Computed values

According to PBE, Nb₂S₅ (space group Pmmn) (at 4 GPa) (remark: doubtful: it includes the strain energy of another functional's geometry) has an enthalpy difference with respect to the I4/mmm structure of -317.3 meV per atom.

According to LDA, V2Se5 (space group P2/m) (at 3 GPa) (remark: doubtful: it includes the strain energy of another functional's geometry) has an enthalpy difference with respect to the I4/mmm structure of -347.4 meV per atom.

At the PBE+D3 level, β-quartz SiO₂ (at 6 GPa) shows an enthalpy difference with respect to the I4/mmm structure of -165.1 meV per atom.

At the PBEsol level, SrO₂ (space group Cmmm) (at 4 GPa) shows an enthalpy difference with respect to the I4/mmm structure of 122.9 meV per atom.